Computed values

Compound & Case & Functional & Remark & E_ads of the molecule (negative = bound) [eV] \\
\hline
clean tungsten (110) surface & (cyclopentadienyl)tris(dimethylamido)hafnium adsorbed on a full inhibitor layer of iodoethane (bound by EtI → C2H4* + I* + ½ H2; 2.7 per nm²), 1.48 nm² of surface per supercell & r2SCAN+rVV10 & not checked against measurements & -0.77 \\
amorphous SiO2 with 4.1 OH per nm² & MoO2Br2 adsorbed on a full inhibitor layer of acetic acid (bound by AcOH + OH* → C2H3O2* + H2O; 3.4 per nm²), less one molecule per cell,, 1.45 nm² cell & rev-vdW-DF2//r2SCAN+rVV10 & not checked against measurements; one patch of a glass that a learned potential made; the slab has a lower form & -0.63 \\
a-Si₃N₄ slab terminated by NH₂ (4.3 nm⁻²) and NH (4.3 nm⁻²) & HfCl4 adsorbed on a full inhibitor layer of butanoic acid (bound by nPrCOOH + NH2* → C4H7O2* + NH3; 4.3 per nm²), 1.16 nm² of surface per supercell & optB88-vdW//r2SCAN+rVV10 & not checked against measurements; one patch of a glass that a learned potential made; the slab has a lower form & -1.16 \\
amorphous Al₂O₃ film surface with an areal OH density of 7.2/nm² & dicarbonyl(methylcyclopentadienyl)(nitrosyl)molybdenum adsorbed on a full inhibitor layer of acetic acid (bound by AcOH + OH* → C2H3O2* + H2O; 5.4 per nm²), 1.11 nm² of surface per supercell & r2SCAN+rVV10 & not checked against measurements; one patch of a glass that a learned potential made; the reference layer relaxed to a lower form; the slab has a lower form & -0.70 \\
bare TiN(100) slab & MoCl5 adsorbed on a full inhibitor layer of trimethoxy(phenyl)silane (bound by SiPh(OMe)3 → SiC8H11O2* + CH3O*; 1.1 per nm²), less one molecule per cell,, 1.78 nm² of surface per supercell & optB88-vdW//r2SCAN+rVV10 & not checked against measurements & -6.48 \\
amorphous HfO2 with 6.7 OH per nm² & tetrakis(dimethylamido)hafnium adsorbed on a full inhibitor layer of ethanethiol (bound by EtSH + OH* → C2H5S* + H2O; 3.3 per nm²), less one molecule per cell,, 1.19 nm² cell & ωB97M-V//r2SCAN+rVV10 & not checked against measurements; one patch of a glass that a learned potential made & -1.34 \\
clean ruthenium (0001) surface & dicarbonyl(cyclopentadienyl)(ethyl)ruthenium adsorbed on a full inhibitor layer of aniline (bound by aniline → C6H6N* + ½ H2; 1.9 per nm²), less one molecule per cell,, 1.57 nm² of surface per supercell & rev-vdW-DF2//r2SCAN+rVV10 & not checked against measurements & -2.71 \\
bare Mo(110) & bis(tert-butylimido)bis(dimethylamido)molybdenum adsorbed on a full inhibitor layer of butylphosphonic acid (bound by BuPO3H2 → PC4H10O3* + ½ H2; 5.9 per nm²), 1.54 nm² cell & rev-vdW-DF2//r2SCAN+rVV10 & not checked against measurements & -0.52 \\